Task: estimate the r²SCAN result for Y2RhPd3Ga4 [P-4m2].
Answer: reflectance at a wavelength of 450 nm 51 %, reflectance at a wavelength of 550 nm 54 %, reflectance at a wavelength of 633 nm 65 % and reflectance at a wavelength of 650 nm 66 %

Task: estimate the r2SCAN+rVV10 result for Hg4Te3S [P-4m2].
Answer: reflectance at a wavelength of 450 nm 32 %, reflectance at a wavelength of 550 nm 34 %, reflectance at a wavelength of 633 nm 37 % and reflectance at a wavelength of 650 nm 38 %

Task: estimate the r²SCAN result for Sc2MgAu3 [P4/mmm].
Answer: reflectance at a wavelength of 450 nm 40 %, reflectance at a wavelength of 550 nm 54 %, reflectance at a wavelength of 633 nm 63 % and reflectance at a wavelength of 650 nm 64 %

Q: What does r²SCAN give for Y3Ag [Immm]?
A: The reflectance at a wavelength of 450 nm is 52 %, the reflectance at a wavelength of 550 nm is 48 %, the reflectance at a wavelength of 633 nm is 50 % and the reflectance at a wavelength of 650 nm is 51 %.